First-principles data

TiO2 [P3121], neutral point defect Va_Ti, O-rich environment, 27 atoms per supercell by MACE-MPA-0 (machine-learned potential) → energy of formation 4.1 eV
CsRbCu2O4 [Amm2], (010) surface plane, 12.7 Å slab by PBEsol → E_surf 0.2 J/m2
HfSnGeSiO8 [Imm2] by r2SCAN+D3(BJ)-ATM → harmonic mean of the directional hole effective masses 1.569 mₑ, G_H 109.3 GPa, aggregate Young's modulus Y (VRH) 283.7 GPa, highest Gamma-point phonon wavenumber of the calculated cell 884.1 cm^-1
ordered Si0.125Ge0.875 [P-43m] by PBEsol → volume 22 A^3/atom